Sr2Ir, (110) film, about 8 Å thick, with Co for the outermost Ir; rev-vdW-DF2; mean density of states in a window of roughly ±0.2 eV centred on EF 1.245 states/eV per atom; spin polarization P close to the Fermi level -50.97 %; maximum site-projected spin moment 1.287 Bohr magnetons
AsLuPt [#194]; HSE06; mean density of states in a window of roughly ±0.4 eV centred on EF 0.176 states/eV per atom
Bi₂F₈Fe(010) surface [#12], film thickness 7.3 Å; HSE06; calculated bandgap energy 2.95 eV
Ag₂CdP₂S₆ [#15]; HSE06+D3; a-axis length 6.415 angstrom; unit-cell edge length b 11.09 angstrom; c-axis length 13.66 angstrom; density ρ 4.027 g/cm³; average nearest-neighbor distance ⟨dNN⟩ 2.163 angstrom; β (conventional cell) 98.57 °